- monoclinic SSe2Sn4Te (Pm, no. 6): LAK hole mass (harmonic mean over directions) 0.281 m_e
- AlSe, 2D sheet, +1.5% uniaxial strain along the shortest lattice vector, other dimensions fixed: LDA hole mass (harmonic mean over directions) 0.721 m_e, energy relative to the unstrained cell 1.441 meV/atom, uniaxial stress, positive in tension 0.643 N/m
- cubic F6InKRb2 (Fm-3m, no. 225): WC (remark: doubtful) hole mass (harmonic mean over directions) 5.334 m_e
- rhombohedral Ca2O8P2Sr (R-3m, no. 166), [0001] axis strained uniaxially by +3.6%: vdW-DF-cx hole mass (harmonic mean over directions) 2.012 m_e